Simulation summary

amorphous oxide with a metal composition of In:Ga:Zn = 1:4:1, Ga atom (bonded to 5 O; 2.34 Å from the defect) at an O vacancy holding one H (charge +1; as H on metal; the missing O was bonded to 3 Ga; nearest metals Ga at 1.8 Å, Ga at 2.3 Å, Ga at 2.8 Å, Ga at 3.0 Å and Ga at 3.1 Å) by r2SCAN (remark: such values missed their lab check; a learned potential made the glass) -> nuclear quadrupole coupling constant C_Q of ⁷¹Ga 22.3 MHz, quadrupole asymmetry parameter η 0.67
amorphous In-Ga-Zn oxide (In:Ga:Zn = 1:1:4), O atom (neighbours Ga at 1.84 Å (which has 3 O), Zn at 1.96 Å (4 O), In at 2.07 Å (6 O); 3.0 Å from the defect) at an O vacancy (charge 0; the missing O was bonded to 1 Ga and 2 Zn; nearest metals Zn at 1.5 Å, Ga at 1.6 Å, Zn at 1.8 Å, Zn at 3.4 Å and In at 3.6 Å) by HSE06 ΔSCF on r2SCAN geometries (remark: not checked against measurements; a learned potential made the glass) -> ΔBE(O 1s) relative to the O mean in the defect-free film -0.57 eV
the gas-phase ion-pair formation e⁻ + AlH(NH3) → Al(NH3)⁺ + H⁻ + e⁻ by ωB97M-V//ωB97X-D3(BJ) (remark: not checked against measurements) -> thermodynamic threshold (T = 0 K) 7.09 eV
gaseous SnClI2⁺, singlet, cation of: chlorodiiodotin by ωB97X-D3(BJ) -> energy of zero-point vibrations 0.073 eV
amorphous oxide with a metal composition of In:Ga:Zn = 10:1:1, In atom (bonded to 5 O; 3.94 Å from the defect) at an O vacancy holding one H (charge -1; as H on metal; the missing O was bonded to 3 In; nearest metals Ga at 1.6 Å, In at 2.1 Å, In at 2.1 Å, In at 2.2 Å and In at 3.9 Å) by HSE06 on r2SCAN geometries (remark: such values missed their lab check, which had only other elements; a learned potential made the glass; it may ionize in a larger cell; metals trap two of the electrons, and in HSE06 such forms are almost never as stable as charge +1) -> ¹¹⁵In NQCC (C_Q) -166 MHz
dissociation of SiHI* into SiI* and H* on the Si-terminated TiSi(210) surface (lattice parameters b < c < a) by harmonic transition-state theory on optB88-vdW//rev-vdW-DF2 (remark: the same calculation in rev-vdW-DF2 missed its lab check on barriers) -> log10 of the rate constant of the forward reaction in s⁻¹ at 200 °C 9.1, log10 of the rate constant of the forward reaction in s⁻¹ at 300 °C 9.9, log10 of the rate constant of the forward reaction in s⁻¹ at 400 °C 10.4, log10 of the reverse rate constant in s⁻¹ at 300 °C, per site at unit coverages 11.9
hexagonal lanthanum sesquioxide, $\mathrm{O_{i}}$, charge +1, spin 1/2, about Ci symmetry, nucleus: O with 1 O at 1.32 Å and 3 La at 2.55 to 2.60 Å, part of the defect and with the most spin, mean of 2 alike by r2SCAN on HSE06 geometries (remark: this charge is never the stable one; the sign means little, as η is near 1) -> e²qQ/h for ¹⁷O 13.7 MHz
Li2AgIn (F-43m), r2SCAN structure by r2SCAN + spin-orbit coupling -> ρλ at constant λ 9.84 ×10⁻¹⁶ Ω m²